PET-OMat-S (machine-learned potential) run on InAl4P2Sb3 (R3m) finished: K0 = 53 GPa
DFT-r2SCAN run on Cd2Mg5Se7 (R3m) finished: K0 = 50 GPa
DFT-PBEsol run on tetragonal Al₂S₂Se (I4₁md, no. 109) finished: K0 = 29 GPa
SevenNet-l3i5 (machine-learned potential) run on cubic Cu₃InC (Pm3̄m, no. 221) finished: K0 = 139 GPa
HSE12 run on monoclinic Na₂YBiO₄ (P2/m, no. 10) finished: K0 = 85 GPa
SevenNet-l3i5 (machine-learned potential) run on trigonal Rh₂In₂Sn (P3̄m1, no. 164) finished: K0 = 110 GPa
PET-OMat-S+D3(BJ) (machine-learned potential) run on B2BrI5 (Pm) finished: K0 = 6 GPa
DFT-PBEsol run on MgZnCd2Te4 (Amm2) finished: K0 = 42 GPa